[r2SCAN+D4] YTeI [C2/m]: E_hull (compound itself excluded from the hull) = 28 meV per atom
[PBE] Sc₂IrAg [Fm-3m]: D_calc = 8.86 g cm⁻³, E_hull (compound itself excluded from the hull) = 1 meV per atom, energy of cohesion = 5.19 eV atom⁻¹, total density of states (TDOS) at E_F = 0.59 per eV per atom
[r2SCAN] Ta₂OsB₂ [P4/mbm]: D_calc = 16.03 g cm⁻³, E_hull (compound itself excluded from the hull) = 21 meV per atom, energy of cohesion = 7.98 eV atom⁻¹, total density of states (TDOS) at E_F = 0.33 per eV per atom
[r2SCAN] Nb₂Rh₆B [I4/mmm]: V/N = 13.8 Å3/atom
[r2SCAN] LiYMg₂ [Fm-3m]: V/N = 24.5 Å3/atom
[r2SCAN] NaCu6As3 [Cm]: formation energy per atom = -0.11 eV atom⁻¹
[HSE06+D3] paraelectric tin selenohypodiphosphate [P2₁/c]: magnetic moment per atom = 0.00 Bohr magnetons per atom
[r2SCANh] TaOsZnAl [F-43m]: theoretical energy gap = 0.72 eV
[r2SCAN] SrTeO2F4 [P21/m]: magnetic moment per atom = 0.00 Bohr magnetons per atom
[PBEsol] BaBr2F8 [I422]: theoretical smallest valence-to-conduction band separation at the same k-point = 3.32 eV
[r2SCAN+U] Sr2MnZrO6 [Fm-3m]: formation energy per atom = -3.12 eV atom⁻¹
[r2SCAN] HfRuSi [Ima2]: V/N = 15.5 Å3/atom
[r2SCAN] Li₂Ta₂CN₂ [R-3m]: magnetic moment per atom = 0.00 Bohr magnetons per atom
[PBE] perovskite holmium cobaltite: formation energy per atom = -2.30 eV atom⁻¹
[PBE] Rb₂PtSb₂ [Cmcm]: magnetic moment per atom = 0.00 Bohr magnetons per atom
[r2SCAN] BaCa₂Zr₂O₇ [Cmc2₁]: magnetic moment per atom = 0.00 Bohr magnetons per atom